Computed values

When an oxygen vacancy paired with copper substituting for zinc in zinc(II) oxide (ZnO) (charge +2, spin 1/2, about Cs symmetry, nucleus: O with 1 Cu at 1.89 Å and 3 Zn at 1.99 to 2.02 Å, 1.89 Å from the atom with the most spin) is calculated with DD-PBE0 on HSE06 geometries, the ¹⁷O isotropic hyperfine coupling constant is -43.0 MHz, the ¹⁷O anisotropic HFCC A_aniso (A∥ = A_iso + 2A_aniso) is -19.8 MHz, the ¹⁷O quadrupole coupling constant is -2.71 MHz and the spin density integrated over the atom's Voronoi cell is 0.113 electrons.
We ran PBEsol on HSE06 geometries on Ru on Hf's site in monoclinic HfO2 (space group P21/c) (charge -3, spin 1/2, about C1 symmetry, nucleus: O with 3 Hf at 2.02 to 2.12 Å, 2.99 Å from the atom with the most spin) (remark: this charge is never the stable one) and found that its ¹⁷O isotropic hyperfine coupling constant is -10.2 MHz, its ¹⁷O anisotropic HFCC A_aniso (A∥ = A_iso + 2A_aniso) is -3.60 MHz, its ¹⁷O quadrupole coupling constant is 0.83 MHz and its spin density integrated over the atom's Voronoi cell is 0.028 electrons.
We ran r2SCAN on HSE06 geometries on N on O's site in anatase TiO2 (space group I41/amd) (charge 0, spin 1/2, about C2v symmetry, nucleus: O with 3 Ti at 1.92 to 2.00 Å, 2.52 Å from the atom with the most spin, mean of 2 alike) (remark: this charge is never the stable one; in a test radical the isotropic part was over 25% off the all-electron value) and found that its ¹⁷O isotropic hyperfine coupling constant is -2.20 MHz and its ¹⁷O anisotropic HFCC A_aniso (A∥ = A_iso + 2A_aniso) is -2.46 MHz.
We ran DD-PBE0 on HSE06 geometries on an aluminum vacancy paired with magnesium substituting for aluminum in corundum (aluminum oxide) (charge -1, spin 1/2, about C1 symmetry, nucleus: O with 3 Al at 1.86 to 1.92 Å, with the most spin) (remark: the ground state is unsure) and found that its ¹⁷O isotropic hyperfine coupling constant is -57.1 MHz, its ¹⁷O anisotropic HFCC A_aniso (A∥ = A_iso + 2A_aniso) is -127 MHz, its ¹⁷O quadrupole coupling constant is -13.9 MHz and its spin density integrated over the atom's Voronoi cell is 0.822 electrons.